Relaxed structures from a DFT study of these cases:
- bis(tert-butylimido)bis(dimethylamido)molybdenum adsorbed on amorphous HfO2 with 6.7 OH per nm²
- the reaction O-H* + Mo(NtBu)2(NMe2)2 → O-Mo(NtBu)2(NMe2)* + HNMe2 (Mo(NtBu)2(NMe2)2 = bis(tert-butylimido)bis(dimethylamido)molybdenum) on amorphous HfO2 with 6.7 OH per nm²
- the reaction O-H* + Mo(NtBu)2(NMe2)2 → O-Mo(NtBu)(NHtBu)(NMe2)2* (Mo(NtBu)2(NMe2)2 = bis(tert-butylimido)bis(dimethylamido)molybdenum) on amorphous HfO2 with 6.7 OH per nm²

They can include metastable forms and reference structures, such as a clean host or a free molecule. Learned potentials proposed many of the starting structures, and made any amorphous part.

A slab (C12H58Hf56MoN4O126), relaxed in r2SCAN+rVV10 with the first 98 atoms held:
257
Lattice="15.2472 0 0 -0.319 15.6743 0 0 0 35" pbc="T T F"
H 7.604 2.005 6
H -0.179 9.842 6
O 8.225 2.324 6.655
O 0.442 10.161 6.655
H 1.45 0.731 7.021
H 4.524 0.804 7.006
H 8.914 8.568 7.021
H 11.988 8.641 7.006
O 8.821 7.727 7.479
O 1.038 15.564 7.479
O 3.826 1.022 7.627
O 11.291 8.86 7.627
H 10.919 1.131 7.691
H 3.136 8.968 7.691
O 7.547 5.319 7.87
O -0.236 13.156 7.87
O 5.129 7.232 8.066
O 12.593 15.069 8.066
Hf 7.816 3.453 8.209
H 10.625 4.383 8.22
Hf 0.032 11.29 8.209
H 2.842 12.22 8.22
O 5.897 3.012 8.3
O 10.089 3.586 8.312
O 13.361 10.85 8.3
O 2.306 11.423 8.312
O 10.721 0.922 8.61
Hf 7.031 7.106 8.558
O 2.938 8.759 8.61
Hf 14.495 14.944 8.558
O 2.511 3.734 8.75
O 9.975 11.571 8.75
O 11.856 6.194 8.916
Hf 10.344 7.409 8.914
O 4.073 14.031 8.916
Hf 2.561 15.247 8.914
Hf 4.123 2.649 8.981
H 1.353 7.215 8.958
Hf 11.587 10.486 8.981
H 8.817 15.052 8.958
O 14.827 1.235 9.287
O 7.044 9.072 9.287
O 0.89 6.638 9.578
O 8.354 14.475 9.578
O 14.596 4.25 9.751
Hf 4.214 7.455 9.782
O 6.813 12.088 9.751
Hf 11.678 15.292 9.782
O 8.764 6.704 9.932
O 0.981 14.541 9.932
Hf 10.463 2.474 10.042
Hf 2.68 10.312 10.042
O 3.262 1.059 10.13
O 8.433 2.797 10.117
Hf 1.417 4.688 10.109
O 10.726 8.896 10.13
O 0.65 10.634 10.117
Hf 8.881 12.526 10.109
Hf 13.088 5.505 10.356
O 3.423 5.713 10.39
O 6.07 6.754 10.431
Hf 5.305 13.342 10.356
O 10.887 13.55 10.39
O 13.534 14.591 10.431
O 11.571 4.074 10.567
O 3.788 11.911 10.567
O 12.37 1.489 10.836
Hf 14.381 2.308 10.78
O 4.586 9.326 10.836
Hf 6.598 10.145 10.78
O 4.514 3.097 10.872
O 11.978 10.934 10.872
O 10.217 0.44 10.973
O 13.995 7.212 10.951
O 2.434 8.277 10.973
O 6.212 15.049 10.951
O 1.076 2.909 11.216
O 8.54 10.746 11.216
O 6.831 4.718 11.661
Hf 7.788 6.702 11.7
Hf 0.68 7.495 11.69
O 14.295 12.555 11.661
Hf 0.005 14.54 11.7
Hf 8.144 15.332 11.69
Hf 4.758 4.939 11.828
Hf 12.222 12.776 11.828
Hf 2.804 2.056 11.92
Hf 10.268 9.893 11.92
O 0.854 5.526 11.956
O 8.318 13.363 11.956
O 11.955 6.266 12.061
O 4.172 14.104 12.061
O 10.081 2.694 12.168
Hf 8.046 3.218 12.179
O 13.575 4.257 12.203
O 2.298 10.531 12.168
Hf 0.263 11.055 12.179
O 5.792 12.094 12.203
O 1.74 0.348 12.337
O 14.595 0.888 12.265
O 7.285 1.345 12.336
O 9.206 8.185 12.337
O 6.819 8.717 12.256
O 14.741 9.184 12.329
O 9.192 5.187 12.55
O 1.406 13.028 12.548
O 3.048 4.082 12.596
Hf 11.306 4.392 12.633
O 10.515 11.915 12.6
Hf 3.527 12.228 12.635
Hf 11.385 0.892 12.738
Hf 3.588 8.725 12.744
O 4.586 6.865 12.79
Hf 13.143 7.805 12.763
O 12.056 14.7 12.788
Hf 5.357 15.625 12.791
O 4.237 1.269 13.151
O 11.678 9.077 13.164
O 9.645 0.07 13.465
O 12.135 2.628 13.489
O 1.843 7.911 13.468
O 4.357 10.457 13.48
Hf 14.955 4.732 13.609
O 14.538 6.73 13.608
Hf 7.183 12.565 13.602
O 6.792 14.571 13.602
O 7.347 6.658 13.727
O 14.813 14.496 13.729
O 5.152 4.567 13.921
O 12.616 12.406 13.924
Hf 0.577 0.93 13.992
Hf 8.042 8.766 13.986
O 2.191 2.272 14.227
O 7.882 3.576 14.247
O 9.654 10.113 14.241
O 7.15 10.597 14.237
O 0.1 11.406 14.245
O 14.936 2.767 14.257
O 10.699 4.81 14.53
O 2.907 12.616 14.528
Hf 3.081 4.212 14.582
Hf 10.546 12.053 14.587
Hf 5.47 6.686 14.749
O 11.832 0.541 14.825
O 1.388 5.272 14.802
Hf 8.737 5.507 14.757
O 4.027 8.379 14.835
O 8.855 13.107 14.807
Hf 0.966 13.347 14.758
Hf 12.943 14.524 14.751
H 15.001 7.153 14.924
H 7.237 14.989 14.917
O 5.961 1.401 15.026
O 13.401 9.23 15.018
Hf 3.681 1.019 15.144
Hf 13.137 2.314 15.139
O 13.419 4.495 15.098
O 9.447 7.58 15.071
Hf 5.352 10.155 15.131
O 5.649 12.33 15.082
O 1.664 15.422 15.066
Hf 11.139 8.864 15.169
O 4.46 14.916 15.168
O 12.242 7.082 15.324
O 14.258 0.581 15.4
Hf 6.186 3.424 15.382
Hf 2.195 7.29 15.377
O 6.464 8.415 15.381
Hf 13.656 11.264 15.378
Hf 9.665 15.15 15.366
O 3.735 5.944 15.624
O 11.199 13.795 15.629
O 4.109 3.025 15.822
O 0.126 7.405 15.843
O 11.576 10.873 15.833
O 7.61 15.249 15.837
O 6.817 5.379 15.866
O 14.284 13.207 15.864
Hf 11.879 5.263 16.09
Hf 4.124 13.146 16.062
O 11.985 3.098 16.701
O 9.768 5.297 16.71
O 4.206 10.962 16.687
O 2.017 13.186 16.707
Hf 6.295 0.323 16.815
Hf 13.728 8.151 16.803
O 10.096 0.827 16.864
H 11.244 2.501 16.941
H 7.732 10.622 16.914
O 2.319 8.51 16.961
H 8.594 9.066 17.02
H 3.464 10.389 16.96
O 4.21 0.833 17.226
O 6.648 2.47 17.191
O 14.135 10.281 17.17
O 11.669 8.702 17.26
H 9.315 0.895 17.435
H 1.648 13.703 17.429
H 9.368 5.727 17.47
H 1.545 8.572 17.54
C 8.407 10.017 17.527
O 5.255 14.101 17.543
H 4.143 1.725 17.588
O 13.007 6.225 17.621
H 11.612 9.589 17.634
H 9.345 10.57 17.621
H 8.704 13.067 17.718
H 7.131 2.656 17.999
H 14.623 10.456 17.979
H 9.74 14.48 18.058
H 5.77 9.434 18.222
H 6.753 7.963 18.297
C 9.375 13.522 18.448
O 7.441 0.421 18.47
H 13.313 5.933 18.48
O 14.851 8.242 18.492
H 5.455 13.794 18.483
H 10.251 12.873 18.579
C 6.534 8.908 18.799
C 7.803 9.758 18.913
H 7.436 15.287 18.902
H -0.104 7.476 18.988
H 9.161 8.127 19.332
H 4.55 11.484 19.318
N 7.457 11.039 19.47
H 3.456 12.868 19.512
N 8.687 13.756 19.714
H 6.125 8.704 19.79
C 8.838 9.06 19.798
H 9.716 9.696 19.929
C 4.307 12.332 19.956
N 5.454 13.226 20.065
H 9.626 15.591 20.117
Mo 7.315 12.512 20.387
H 4.361 15 20.356
C 9.474 14.614 20.592
H 8.418 8.838 20.78
H 10.461 14.175 20.789
H 3.986 11.959 20.938
C 5.138 14.409 20.859
H 6.015 15.053 20.956
H 8.962 14.762 21.541
H 4.785 14.142 21.863
N 7.552 12.305 22.115
H 7.031 9.713 22.518
H 9.454 10.455 22.52
C 7.785 11.571 23.334
H 9.914 11.977 23.299
C 6.85 10.359 23.379
H 5.808 10.684 23.351
C 9.248 11.115 23.364
H 7.011 9.783 24.293
H 9.463 10.577 24.291
C 7.499 12.5 24.519
H 6.463 12.841 24.491
H 8.15 13.375 24.481
H 7.671 11.979 25.464

A slab (C12H58Hf56MoN4O126), relaxed in r2SCAN+rVV10 with the first 98 atoms held:
257
Lattice="15.2472 0 0 -0.319 15.6743 0 0 0 35" pbc="T T F"
H 7.604 2.005 6
H -0.179 9.842 6
O 8.225 2.324 6.655
O 0.442 10.161 6.655
H 1.45 0.731 7.021
H 4.524 0.804 7.006
H 8.914 8.568 7.021
H 11.988 8.641 7.006
O 8.821 7.727 7.479
O 1.038 15.564 7.479
O 3.826 1.022 7.627
O 11.291 8.86 7.627
H 10.919 1.131 7.691
H 3.136 8.968 7.691
O 7.547 5.319 7.87
O -0.236 13.156 7.87
O 5.129 7.232 8.066
O 12.593 15.069 8.066
Hf 7.816 3.453 8.209
H 10.625 4.383 8.22
Hf 0.032 11.29 8.209
H 2.842 12.22 8.22
O 5.897 3.012 8.3
O 10.089 3.586 8.312
O 13.361 10.85 8.3
O 2.306 11.423 8.312
O 10.721 0.922 8.61
Hf 7.031 7.106 8.558
O 2.938 8.759 8.61
Hf 14.495 14.944 8.558
O 2.511 3.734 8.75
O 9.975 11.571 8.75
O 11.856 6.194 8.916
Hf 10.344 7.409 8.914
O 4.073 14.031 8.916
Hf 2.561 15.247 8.914
Hf 4.123 2.649 8.981
H 1.353 7.215 8.958
Hf 11.587 10.486 8.981
H 8.817 15.052 8.958
O 14.827 1.235 9.287
O 7.044 9.072 9.287
O 0.89 6.638 9.578
O 8.354 14.475 9.578
O 14.596 4.25 9.751
Hf 4.214 7.455 9.782
O 6.813 12.088 9.751
Hf 11.678 15.292 9.782
O 8.764 6.704 9.932
O 0.981 14.541 9.932
Hf 10.463 2.474 10.042
Hf 2.68 10.312 10.042
O 3.262 1.059 10.13
O 8.433 2.797 10.117
Hf 1.417 4.688 10.109
O 10.726 8.896 10.13
O 0.65 10.634 10.117
Hf 8.881 12.526 10.109
Hf 13.088 5.505 10.356
O 3.423 5.713 10.39
O 6.07 6.754 10.431
Hf 5.305 13.342 10.356
O 10.887 13.55 10.39
O 13.534 14.591 10.431
O 11.571 4.074 10.567
O 3.788 11.911 10.567
O 12.37 1.489 10.836
Hf 14.381 2.308 10.78
O 4.586 9.326 10.836
Hf 6.598 10.145 10.78
O 4.514 3.097 10.872
O 11.978 10.934 10.872
O 10.217 0.44 10.973
O 13.995 7.212 10.951
O 2.434 8.277 10.973
O 6.212 15.049 10.951
O 1.076 2.909 11.216
O 8.54 10.746 11.216
O 6.831 4.718 11.661
Hf 7.788 6.702 11.7
Hf 0.68 7.495 11.69
O 14.295 12.555 11.661
Hf 0.005 14.54 11.7
Hf 8.144 15.332 11.69
Hf 4.758 4.939 11.828
Hf 12.222 12.776 11.828
Hf 2.804 2.056 11.92
Hf 10.268 9.893 11.92
O 0.854 5.526 11.956
O 8.318 13.363 11.956
O 11.955 6.266 12.061
O 4.172 14.104 12.061
O 10.081 2.694 12.168
Hf 8.046 3.218 12.179
O 13.575 4.257 12.203
O 2.298 10.531 12.168
Hf 0.263 11.055 12.179
O 5.792 12.094 12.203
O 1.734 0.35 12.334
O 14.592 0.891 12.265
O 7.279 1.348 12.329
O 9.209 8.182 12.337
O 6.821 8.712 12.252
O 14.742 9.184 12.329
O 3.049 4.079 12.598
Hf 11.307 4.39 12.634
O 9.193 5.185 12.552
O 10.512 11.916 12.597
Hf 3.535 12.225 12.641
O 1.407 13.028 12.55
Hf 11.375 0.888 12.744
Hf 3.59 8.722 12.745
O 4.588 6.862 12.794
Hf 13.142 7.804 12.762
O 12.052 14.7 12.792
Hf 5.358 15.639 12.77
O 4.212 1.242 13.157
O 11.681 9.08 13.164
O 9.635 0.073 13.468
O 12.132 2.625 13.493
O 1.845 7.909 13.468
O 4.36 10.449 13.481
Hf 14.954 4.731 13.609
O 14.538 6.73 13.607
Hf 7.173 12.57 13.602
O 6.766 14.572 13.605
O 7.348 6.653 13.728
O 14.808 14.498 13.726
O 5.151 4.56 13.921
O 12.616 12.398 13.918
Hf 0.574 0.933 13.99
Hf 8.044 8.766 13.985
O 2.186 2.275 14.235
O 7.885 3.568 14.246
O 9.654 10.111 14.239
O 7.152 10.601 14.225
O 0.1 11.406 14.245
O 14.93 2.769 14.261
O 10.699 4.805 14.533
O 2.913 12.624 14.531
Hf 3.083 4.206 14.585
Hf 10.543 12.05 14.583
Hf 0.967 13.349 14.746
O 11.817 0.541 14.836
O 1.391 5.273 14.801
Hf 8.737 5.506 14.76
Hf 5.474 6.679 14.753
O 4.028 8.372 14.843
O 8.852 13.111 14.804
Hf 12.941 14.524 14.753
H 14.999 7.155 14.92
H 7.235 15.015 14.904
O 5.935 1.382 15.007
O 13.406 9.234 15.021
Hf 13.132 2.314 15.143
O 13.415 4.497 15.097
O 9.446 7.584 15.075
Hf 5.361 10.149 15.133
O 5.624 12.328 15.07
O 1.655 15.424 15.063
Hf 3.676 1.016 15.162
Hf 11.138 8.862 15.168
O 12.245 7.085 15.317
O 4.439 14.909 15.285
O 14.252 0.582 15.397
Hf 6.19 3.408 15.377
Hf 2.195 7.282 15.375
O 6.473 8.414 15.373
Hf 13.654 11.268 15.376
Hf 9.671 15.128 15.382
O 3.736 5.939 15.63
O 11.207 13.777 15.623
O 4.111 3.02 15.83
O 0.126 7.406 15.839
O 11.571 10.87 15.831
O 7.609 15.271 15.824
O 6.814 5.366 15.863
O 14.281 13.209 15.86
Hf 11.88 5.273 16.09
Hf 4.106 13.104 16.106
O 12 3.108 16.718
O 9.772 5.309 16.712
O 4.192 10.932 16.672
H 7.297 11.651 16.692
O 1.99 13.2 16.696
Hf 6.274 0.294 16.802
Hf 13.732 8.161 16.802
O 10.122 0.658 16.976
H 11.277 2.52 17.01
O 2.305 8.489 16.979
H 3.472 10.352 16.982
H 8.748 10.699 17.025
O 6.686 2.437 17.158
O 14.137 10.288 17.172
O 4.206 0.823 17.25
O 11.671 8.711 17.258
C 7.78 11.011 17.432
H 1.611 13.749 17.389
H 9.384 5.774 17.458
H 1.503 8.556 17.523
O 5.353 14.021 17.542
H 9.36 0.701 17.572
O 13.011 6.238 17.62
H 11.621 9.605 17.617
H 7.18 10.115 17.613
H 4.14 1.693 17.66
H 4.769 8.114 17.699
H 8.222 13.683 17.721
H 7.159 2.602 17.976
H 14.617 10.468 17.983
H 6.5 8.083 18.12
H 9.744 12.837 18.054
H 5.836 13.484 18.212
H 5.506 6.639 18.341
C 5.508 7.73 18.406
O 7.357 0.416 18.507
H 13.303 5.949 18.485
O 14.883 8.252 18.48
C 8.753 13.071 18.454
C 7.968 11.786 18.738
H 1.634 11.936 18.792
H -0.082 7.478 18.97
H 7.177 15.306 19.044
H 2.458 10.43 19.226
H 2.859 14.13 19.192
N 6.661 12.132 19.288
H 9.732 10.683 19.363
H 8.889 13.653 19.368
H 3.018 8.011 19.452
C 2.289 11.461 19.534
N 3.551 12.174 19.625
C 8.737 10.925 19.746
C 5.143 8.181 19.822
N 5.109 9.623 19.879
H 8.198 9.994 19.931
C 3.392 13.574 19.976
Mo 5.268 11.341 20.113
H 4.363 14.061 20.092
H 3.747 6.564 20.166
C 3.747 7.656 20.182
H 1.758 11.453 20.498
H 7.175 8.031 20.569
H 8.849 11.455 20.694
H 6.193 6.579 20.826
C 6.179 7.671 20.829
H 2.835 13.688 20.916
H 3.454 7.992 21.178
H 5.937 8.016 21.836
H 6.994 13.167 21.816
N 5.582 11.633 22.024
H 4.256 10.106 22.594
C 6.521 12.576 22.598
C 4.958 10.808 23.042
H 7.303 12.052 23.167
H 6.012 13.258 23.292
H 5.713 10.238 23.603
H 4.41 11.429 23.762

A slab (C12H58Hf56MoN4O126), relaxed in r2SCAN+rVV10 with the first 98 atoms held:
257
Lattice="15.2472 0 0 -0.319 15.6743 0 0 0 35" pbc="T T F"
H 7.604 2.005 6
H -0.179 9.842 6
O 8.225 2.324 6.655
O 0.442 10.161 6.655
H 1.45 0.731 7.021
H 4.524 0.804 7.006
H 8.914 8.568 7.021
H 11.988 8.641 7.006
O 8.821 7.727 7.479
O 1.038 15.564 7.479
O 3.826 1.022 7.627
O 11.291 8.86 7.627
H 10.919 1.131 7.691
H 3.136 8.968 7.691
O 7.547 5.319 7.87
O -0.236 13.156 7.87
O 5.129 7.232 8.066
O 12.593 15.069 8.066
Hf 7.816 3.453 8.209
H 10.625 4.383 8.22
Hf 0.032 11.29 8.209
H 2.842 12.22 8.22
O 5.897 3.012 8.3
O 10.089 3.586 8.312
O 13.361 10.85 8.3
O 2.306 11.423 8.312
O 10.721 0.922 8.61
Hf 7.031 7.106 8.558
O 2.938 8.759 8.61
Hf 14.495 14.944 8.558
O 2.511 3.734 8.75
O 9.975 11.571 8.75
O 11.856 6.194 8.916
Hf 10.344 7.409 8.914
O 4.073 14.031 8.916
Hf 2.561 15.247 8.914
Hf 4.123 2.649 8.981
H 1.353 7.215 8.958
Hf 11.587 10.486 8.981
H 8.817 15.052 8.958
O 14.827 1.235 9.287
O 7.044 9.072 9.287
O 0.89 6.638 9.578
O 8.354 14.475 9.578
O 14.596 4.25 9.751
Hf 4.214 7.455 9.782
O 6.813 12.088 9.751
Hf 11.678 15.292 9.782
O 8.764 6.704 9.932
O 0.981 14.541 9.932
Hf 10.463 2.474 10.042
Hf 2.68 10.312 10.042
O 3.262 1.059 10.13
O 8.433 2.797 10.117
Hf 1.417 4.688 10.109
O 10.726 8.896 10.13
O 0.65 10.634 10.117
Hf 8.881 12.526 10.109
Hf 13.088 5.505 10.356
O 3.423 5.713 10.39
O 6.07 6.754 10.431
Hf 5.305 13.342 10.356
O 10.887 13.55 10.39
O 13.534 14.591 10.431
O 11.571 4.074 10.567
O 3.788 11.911 10.567
O 12.37 1.489 10.836
Hf 14.381 2.308 10.78
O 4.586 9.326 10.836
Hf 6.598 10.145 10.78
O 4.514 3.097 10.872
O 11.978 10.934 10.872
O 10.217 0.44 10.973
O 13.995 7.212 10.951
O 2.434 8.277 10.973
O 6.212 15.049 10.951
O 1.076 2.909 11.216
O 8.54 10.746 11.216
O 6.831 4.718 11.661
Hf 7.788 6.702 11.7
Hf 0.68 7.495 11.69
O 14.295 12.555 11.661
Hf 0.005 14.54 11.7
Hf 8.144 15.332 11.69
Hf 4.758 4.939 11.828
Hf 12.222 12.776 11.828
Hf 2.804 2.056 11.92
Hf 10.268 9.893 11.92
O 0.854 5.526 11.956
O 8.318 13.363 11.956
O 11.955 6.266 12.061
O 4.172 14.104 12.061
O 10.081 2.694 12.168
Hf 8.046 3.218 12.179
O 13.575 4.257 12.203
O 2.298 10.531 12.168
Hf 0.263 11.055 12.179
O 5.792 12.094 12.203
O 6.822 8.718 12.248
O 1.737 0.349 12.341
O 14.592 0.895 12.266
O 7.282 1.347 12.334
O 9.211 8.178 12.329
O 14.741 9.183 12.335
O 9.198 5.187 12.547
O 1.381 13.025 12.546
O 3.044 4.086 12.588
Hf 11.306 4.39 12.634
O 10.509 11.926 12.587
Hf 3.566 12.196 12.643
Hf 11.371 0.891 12.745
O 4.583 6.875 12.794
Hf 13.141 7.795 12.763
Hf 3.598 8.755 12.777
O 12.047 14.706 12.794
Hf 5.353 15.624 12.786
O 4.234 1.271 13.153
O 11.701 9.096 13.157
O 9.629 0.074 13.473
O 12.135 2.623 13.487
O 1.85 7.924 13.473
Hf 14.949 4.736 13.608
O 14.547 6.737 13.612
O 4.362 10.467 13.573
Hf 7.169 12.562 13.612
O 6.784 14.568 13.604
O 7.346 6.645 13.716
O 14.793 14.508 13.728
O 5.15 4.563 13.909
O 12.607 12.407 13.916
Hf 0.562 0.939 13.988
Hf 8.031 8.768 13.966
O 2.179 2.28 14.214
O 7.886 3.581 14.245
O 9.654 10.111 14.19
O 0.091 11.41 14.25
O 14.928 2.773 14.267
O 7.145 10.602 14.272
O 10.693 4.792 14.533
O 2.894 12.692 14.494
Hf 3.072 4.211 14.571
Hf 10.538 12.054 14.57
Hf 8.743 5.513 14.749
Hf 5.456 6.684 14.733
Hf 0.936 13.351 14.736
O 11.805 0.545 14.841
O 1.382 5.275 14.805
O 8.842 13.097 14.813
Hf 12.924 14.535 14.754
H 14.991 7.183 14.932
O 4.021 8.365 14.88
H 7.207 14.956 14.936
O 5.975 1.421 15.011
O 13.402 9.245 15.05
Hf 3.655 1.025 15.136
Hf 13.124 2.321 15.144
O 13.409 4.5 15.087
O 9.441 7.584 15.054
Hf 11.134 8.859 15.148
O 5.645 12.369 15.116
O 1.65 15.438 15.071
O 4.472 14.95 15.181
O 12.23 7.088 15.269
O 6.468 8.375 15.339
Hf 5.408 10.149 15.286
O 14.242 0.588 15.398
Hf 6.185 3.439 15.364
Hf 2.192 7.268 15.375
Hf 13.636 11.274 15.365
Hf 9.645 15.126 15.379
O 3.732 5.923 15.618
O 11.186 13.785 15.618
O 4.104 3.031 15.809
O 11.552 10.869 15.819
O 6.814 5.377 15.864
O 0.118 7.431 15.851
O 14.259 13.215 15.863
O 7.57 15.204 15.864
Hf 4.071 13.153 16.032
Hf 11.883 5.286 16.083
H 8.616 10.22 16.38
O 4.042 11.041 16.622
O 11.989 3.119 16.711
O 9.776 5.334 16.711
O 1.96 13.184 16.695
Hf 6.26 0.362 16.779
Hf 13.727 8.17 16.822
O 10.079 0.68 16.954
H 11.26 2.538 16.998
O 2.316 8.394 17.028
H 8.103 8.663 17.05
H 3.34 10.463 16.961
H 7.36 12.294 16.995
O 4.184 0.883 17.22
O 6.644 2.48 17.181
O 11.649 8.701 17.244
C 8.147 9.734 17.246
O 14.139 10.321 17.184
N 6.801 10.295 17.446
H 1.581 13.731 17.389
H 9.311 0.74 17.542
H 4.124 1.792 17.541
H 9.414 5.829 17.451
O 13.008 6.243 17.587
H 1.537 8.369 17.601
H 11.577 9.594 17.603
O 5.083 14.18 17.607
C 6.969 11.706 17.834
H 7.119 2.649 17.998
H 4.764 5.755 17.985
H 14.583 10.672 17.957
H 7.166 5.804 18.116
H 8.789 9.918 18.117
H 6.014 12.128 18.129
H 13.444 6.035 18.417
O 7.351 0.427 18.491
H 3.826 7.169 18.49
O 14.718 8.061 18.571
H 4.939 14.218 18.555
C 4.678 6.54 18.743
H 7.665 11.797 18.679
N 5.901 7.329 18.773
H 1.934 10.575 18.766
H 7.298 15.285 18.922
C 7.077 6.491 18.966
H 7.979 7.103 19.029
Mo 6.016 9.246 19.072
H 14.997 8.732 19.192
H 3.585 12.384 19.228
N 4.425 9.86 19.47
H 4.509 6.056 19.715
H 1.898 9.127 19.786
C 2.055 10.207 19.788
H 6.991 5.908 19.893
N 7.198 9.538 20.327
C 3.462 10.523 20.314
C 3.708 12.035 20.256
H 9.657 10.619 20.383
H 1.304 10.68 20.428
H 4.722 12.265 20.592
H 9.731 8.875 20.677
H 2.996 12.567 20.892
C 9.453 9.835 21.114
H 7.736 11.984 21.285
C 7.968 9.84 21.503
C 3.602 10.01 21.75
H 3.428 8.933 21.781
H 10.076 10.014 21.994
C 7.581 11.219 22.048
H 4.607 10.206 22.122
H 7.974 7.776 22.161
H 6.532 11.235 22.343
H 2.88 10.502 22.406
C 7.697 8.756 22.552
H 6.637 8.737 22.811
H 8.19 11.47 22.919
H 8.277 8.949 23.457
